Simulation summary

## monoclinic tungsten trioxide [P2$_1$/c, no. 14], Sb incorporated on the W sublattice (Sb$_{W}$)
r2SCAN with HSE06 band edges results
remark: this method missed its lab check on levels
E$_{ZPL}$ (electron capture, initial charge 0): 2.15 eV
Franck-Condon shift d$_{FC}$ for capture of an electron by a center of charge 0: 1.29 eV
mean phonon energy E$_{ph}$ for capture of an electron by the 0 charge state: 52 meV
lower limit on the Huang–Rhys factor for electron capture by a center of charge 0: 24.6
classical nonradiative multiphonon (NMP) barrier for electron capture in charge state 0: 0.14 eV
emission bandwidth at 300 K for electron capture by a center of charge 0: 0.70 eV

## wurtzite beryllium oxide [P6$_3$mc, no. 186], In incorporated on the Be sublattice (In$_{Be}$)
r2SCAN with HSE06 band edges results
remark: this method missed its lab check on levels
zero-phonon line for hole capture in charge state 0: 6.45 eV
Franck–Condon shift for hole capture at charge 0: 1.27 eV
mean phonon energy E$_{ph}$ for capture of a hole by the 0 charge state: 98 meV
lower limit on the Huang–Rhys factor for hole capture by a center of charge 0: 13.0
classical barrier ΔE$_b$ for non-radiative hole capture in the 0 charge state: 5.28 eV
PL FWHM (300 K, hole capture, initial charge 0): 0.85 eV

## magnesium aluminate spinel [Fd$\bar{3}$m, no. 227], C incorporated on the O sublattice (C$_{O}$)
r2SCAN with HSE06 band edges results
E$_{ZPL}$ (electron capture, initial charge +1): 4.09 eV
Franck-Condon shift d$_{FC}$ for capture of an electron by a center of charge +1: 1.30 eV
mean phonon energy E$_{ph}$ for capture of an electron by the +1 charge state: 79 meV
lower limit on the Huang–Rhys factor for electron capture by a center of charge +1: 16.4
classical nonradiative multiphonon (NMP) barrier for electron capture in charge state +1: 1.51 eV
emission bandwidth at 300 K for electron capture by a center of charge +1: 0.79 eV

## alpha-alumina [R$\bar{3}$c, no. 167], interstitial P atom (P$_{i}$)
DFT-HSE06 results
remark: a lower state may be missing; not converged with the cell's size; this method missed its lab check on levels
E$_{ZPL}$ (electron capture, initial charge +4): 6.01 eV
Franck-Condon shift d$_{FC}$ for capture of an electron by a center of charge +4: 2.58 eV
mean phonon energy E$_{ph}$ for capture of an electron by the +4 charge state: 80 meV
classical nonradiative multiphonon (NMP) barrier for electron capture in charge state +4: 1.13 eV
PL band maximum ħω_max for radiative capture of a CBM electron in charge state +4: 3.42 eV
emission bandwidth at 300 K for electron capture by a center of charge +4: 1.12 eV

## monoclinic Al$_7$BN$_8$ [Cm, no. 8], C incorporated on the B sublattice (C$_{B}$), chemically ordered alloy
r2SCAN with HSE06 band edges results
remark: this method missed its lab check on levels
zero-phonon line for hole capture in charge state 0: 3.10 eV
Franck–Condon shift for hole capture at charge 0: 0.82 eV
mean phonon energy E$_{ph}$ for capture of a hole by the 0 charge state: 91 meV
lower limit on the Huang–Rhys factor for hole capture by a center of charge 0: 9.0
classical barrier ΔE$_b$ for non-radiative hole capture in the 0 charge state: 1.59 eV
PL FWHM (300 K, hole capture, initial charge 0): 0.66 eV

## zincblende Ge$_{0.5}$Si$_{0.5}$ [F$\bar{4}$3m, no. 216], Cu incorporated on the Si sublattice (Cu$_{Si}$)
DFT-HSE06 results
remark: a lower state may be missing; this method missed its lab check on levels
E$_{ZPL}$ (electron capture, initial charge 0): 0.76 eV
Franck-Condon shift d$_{FC}$ for capture of an electron by a center of charge 0: 0.15 eV
mean phonon energy E$_{ph}$ for capture of an electron by the 0 charge state: 29 meV
lower limit on the Huang–Rhys factor for electron capture by a center of charge 0: 5.3
classical nonradiative multiphonon (NMP) barrier for electron capture in charge state 0: 0.59 eV
PL band maximum ħω_max for radiative capture of a CBM electron in charge state 0: 0.61 eV

## corundum-type gallium oxide, interstitial Cu atom (Cu$_{i}$)
DD-RSH-CAM results
remark: a lower state may be missing; this method missed its lab check on levels
E$_{ZPL}$ (electron capture, initial charge +3): 4.24 eV
Franck-Condon shift d$_{FC}$ for capture of an electron by a center of charge +3: 1.33 eV
mean phonon energy E$_{ph}$ for capture of an electron by the +3 charge state: 75 meV
lower limit on the Huang–Rhys factor for electron capture by a center of charge +3: 17.6
classical nonradiative multiphonon (NMP) barrier for electron capture in charge state +3: 1.60 eV
PL band maximum ħω_max for radiative capture of a CBM electron in charge state +3: 2.92 eV

## gallium antimonide, Ti incorporated on the Ga sublattice (Ti$_{Ga}$)
DD-RSH-CAM results
remark: an unsure finite-size correction; this method missed its lab check on levels
E$_{ZPL}$ (electron capture, initial charge 0): 0.57 eV
Franck-Condon shift d$_{FC}$ for capture of an electron by a center of charge 0: 0.08 eV
PL band maximum ħω_max for radiative capture of a CBM electron in charge state 0: 0.49 eV
emission bandwidth at 300 K for electron capture by a center of charge 0: 0.15 eV

## aluminum arsenide, O incorporated on the As sublattice (O$_{As}$)
DFT-HSE06 results
remark: a charge may not be stable; this method missed its lab check on levels
zero-phonon line for hole capture in charge state 0: 1.39 eV
Franck–Condon shift for hole capture at charge 0: 0.50 eV
mean phonon energy E$_{ph}$ for capture of a hole by the 0 charge state: 31 meV
lower limit on the Huang–Rhys factor for hole capture by a center of charge 0: 16.0
classical barrier ΔE$_b$ for non-radiative hole capture in the 0 charge state: 0.39 eV
luminescence band maximum for radiative capture of a hole by the defect with charge 0: 0.89 eV

## 3C-silicon carbide, Li incorporated on the Si sublattice (Li$_{Si}$)
r2SCAN with HSE06 band edges results
zero-phonon line for hole capture in charge state -1: 1.41 eV
Franck–Condon shift for hole capture at charge -1: 0.35 eV
mean phonon energy E$_{ph}$ for capture of a hole by the -1 charge state: 71 meV
lower limit on the Huang–Rhys factor for hole capture by a center of charge -1: 5.0
classical barrier ΔE$_b$ for non-radiative hole capture in the -1 charge state: 0.79 eV
PL FWHM (300 K, hole capture, initial charge -1): 0.40 eV

## monoclinic Al$_3$N$_4$Y [Cm, no. 8], Zr incorporated on the Al sublattice (Zr$_{Al}$), atomically ordered alloy, substitution at the 2a Wyckoff site, 4 neighbouring N atoms, average site–N distance 1.95 Å
DD-RSH-CAM results
remark: this method missed its lab check on levels
zero-phonon line for hole capture in charge state 0: 4.01 eV
Franck–Condon shift for hole capture at charge 0: 0.88 eV
mean phonon energy E$_{ph}$ for capture of a hole by the 0 charge state: 66 meV
lower limit on the Huang–Rhys factor for hole capture by a center of charge 0: 13.3
classical barrier ΔE$_b$ for non-radiative hole capture in the 0 charge state: 2.76 eV
luminescence band maximum for radiative capture of a hole by the defect with charge 0: 3.13 eV

## 2H-tungsten disulfide [P6$_3$/mmc, no. 194], Ba incorporated on the W sublattice (Ba$_{W}$)
DD-RSH-CAM results
remark: not converged with the cell's size
zero-phonon line for hole capture in charge state -2: 1.20 eV